Computed values

With DFT-PBEsol, we obtain for cubic Laves phase Zn2Hf (+1.6% biaxial strain in the (001) plane) a phonon resistivity ρph perpendicular to c at room temperature of 67.02 μΩ-cm, a phonon-limited electrical resistivity ρc at room temperature of 81.42 μΩ-cm, an electron-phonon mass enhancement parameter λ of 0.796 and a mean free path of electrons at room temperature of 1.752 nm. Calculations on HfZrCO (space group P3m1) with DFT-PBEsol yield a formation enthalpy of -1.81 eV atom⁻¹. With DFT-PBEsol, we obtain for Au2S (space group Pn-3m) (+2% biaxial strain in the (001) plane, other dimensions held) an elastic strain energy of 9.197 meV atom⁻¹ and a mean biaxial stress (tension positive) of 3.003 GPa. Calculations on galena (PbS) (space group Fm-3m) with DFT-PBEsol yield a bulk modulus B0 of 60 GPa. Measurements on PbS (Fm-3m) find a bulk modulus of 52.8 GPa.